Calculated properties

formula  symmetry  system  theory  remark  core-level Ga 2p binding-energy shift (relative to the perfect crystal) [eV]
InGaZnO₄  P2/m, #10  Oᵢ center, Ga and Zn ordered in rows, charge -2, atom: Ga with 5 O at 1.87 to 1.98 Å, 1.9 Å from the defect  PBEsol ΔSCF on r2SCAN geometries  such values missed their lab check, which had only other elements  -1.02